DFT results

We ran r2SCAN on ScAlTa2O8 (space group P2/m) and found that its cell length a is 4.635 Å, its b-axis lattice constant is 3.061 Å, its c-axis length is 9.366 Å, its crystallographic density Dx is 7.022 g/cc, its avg. NN distance rNN is 1.962 Å and its β angle of the conventional unit cell is 91.12 deg.
We ran PBEsol on tetragonal indium titanium aluminum antimonide (InTiAl2Sb4) (space group I-4, #82) and found that its average volume per atom is 30.9 A^3/atom.
When hexagonal hafnium zinc indium nitride (Hf4ZnInN2) (space group P-6m2, #187) is calculated with r²SCAN+rVV10+SOC, the ΔHf is -1.14 eV per atom.
We ran HSEsol on trigonal strontium magnesium silver silicide (SrMgAg2Si2) (space group P-3m1, #164) (remark: without LO-TO splitting) and found that its top zone-centre optical mode is 267 cm-1.
When rhombohedral cobalt tin chloride (CoSnCl6) (space group R-3, #148) is calculated with r2SCAN, the electron band mass is 1.92 m_e.
We ran TM on tetragonal Ag2 Mg1 Se4 Si1 (space group I-42m, #121) (under uniaxial strain of -1.5% in the [001] direction) and found that its total energy per atom referenced to zero strain is 0.479 meV per atom and its uniaxial stress σ (positive in tension) is -0.395 GPa.
We ran PBEsol on Hf3Ru2Co (space group P4/mmm) and found that its ΔHf is -0.62 eV per atom.
When Ba2Mn2FeCoP4 (space group C222) (at 6 GPa) is calculated with HSEsol+SOC, the average volume per atom is 16.2 A^3/atom.
When trigonal Bi2 Cl1 H2 I3 (space group P3m1, #156) is calculated with DD-PBE0, the calculated direct band gap is 1.664 eV.
We ran r2SCAN on orthorhombic tin lead germanide (SnPbGe2) (space group Pmc21, #26) (ε_biax = +0.8% in the (001) plane) and found that its density of states N(E) averaged over approximately EF ± 0.2 eV is 0.065 states/eV per atom, its total energy per atom referenced to zero strain is 1.334 meV per atom and its mean in-plane stress σ∥ (positive = tensile) is 0.887 GPa.
When trigonal I1 O6 Pt1 Rb1 (space group P312, #149) (ε_biax = -0.8% in the (11-20) plane) is calculated with PBEsol (remark: without LO-TO splitting), the top zone-centre optical mode is 648 cm-1.
When tetragonal intermetallic Pd5Ni (space group P4/mmm, #123) is calculated with PBEsol, the aggregate shear-wave velocity VS is 2.386 km/s and the Debye characteristic temperature from elastic data is 332.1 K.
We ran PBEsol+DMFT on ilmenite NiTiO3 (space group R-3, #148) (under uniaxial strain of +1.5% in the [1-100] direction) (remark: not the ground state) and found that its largest lasting magnetic moment of any d shell in the paramagnetic regime is 1.857 μ_B and its largest instantaneous d-shell moment m_inst is 1.900 μ_B.
When Cs2P2SO5 (space group Imm2) is calculated with PBEsol, the ΔHf is -1.96 eV per atom.
When tetragonal intermetallic Ag5Cu3 (space group P4/mmm, #123) (under uniaxial strain of -1.5% in the [110] direction) is calculated with EAM (force field) (remark: without LO-TO splitting), the top zone-centre optical mode is 236 cm-1.
We ran r2SCAN on rhombohedral intermetallic Ta2V3Mn (space group R-3m, #166) (remark: without LO-TO splitting) and found that its top zone-centre optical mode is 421 cm-1.
When tetragonal cesium rubidium lithium sulfide (CsRbLi2S2) (space group P4mm, #99) is calculated with PET-OMat-S (machine-learned potential), the bulk modulus K is 18 GPa.
We ran LDA on trigonal lanthanum platinum bismuth oxide (LaPtBiO6) (space group P312, #149) and found that its electron band mass is 0.93 m_e.
When orthorhombic Hf1 Se4 Te4 W3 (space group Pmm2, #25) is calculated with rVV10, the ΔHf is -0.33 eV per atom.
When SrCuGe2Si (space group I4mm) is calculated with PBEsol (remark: without LO-TO splitting), the top zone-centre optical mode is 325 cm-1.
When orthorhombic intermetallic TiTaNbAl9 (space group Fmm2, #42) is calculated with r2SCAN, the density of states N(E) averaged over approximately EF ± 0.4 eV is 0.258 states/eV per atom.
We ran LDA on hexagonal intermetallic VCu2 (space group P6/mmm, #191) and found that its average volume per atom is 11.4 A^3/atom.
We ran r2SCAN on LiTiPdAl (space group F-43m) and found that its calculated band gap is 0.93 eV.
When cubic sodium yttrium ruthenium hydride (NaYRuH6) (space group F-43m, #216) is calculated with PBEsol, the calculated direct band gap is 2.504 eV.
When LiBiTi2O6 (space group P4mm) is calculated with MACE-MPA-0+D3(BJ) (machine-learned potential), the average volume per atom is 12.8 A^3/atom.
We ran HSE06 on MgLu2Zn (space group Fm-3m) and found that its bulk modulus K is 54 GPa.
When tetragonal magnesium silver indium selenide (Mg2AgInSe4) (space group I-42m, #121) (+1.5% equibiaxial strain in (100), other strain components zero) is calculated with EV93, the ⟨ε∞⟩ is 5.484 and the static refractive index n(0) averaged over directions is 2.342.
We ran rev-vdW-DF2 on Ag3Cu (space group Pm-3m) and found that its min. optical phonon freq. at Γ (imag. as negative) is 110.1 cm-1.
When rhombohedral intermetallic CuInAu2Sn2 (space group R3m, #160) (same cell size and shape as AgInAu2Sn2) is calculated with HSE06, the density of states N(E) averaged over approximately EF ± 0.2 eV is 0.288 states/eV per atom.
We ran r²SCAN+D3(BJ) on trigonal calcium magnesium vanadium iodide (CaMgVI6) (space group P312, #149) (ε_biax = -1% in the (0001) plane) and found that its min. optical phonon freq. at Γ (imag. as negative) is 47.94 cm-1.
We ran PBEsol on ilmenite-type MgMnO3 (remark: not the ground state) and found that its average volume per atom is 9.6 A^3/atom.
We ran r²SCAN+rVV10 on trigonal C4 Si1 Ta1 Ti2 (space group P3m1, #156) and found that its density of states N(E) averaged over approximately EF ± 0.2 eV is 0.327 states/eV per atom.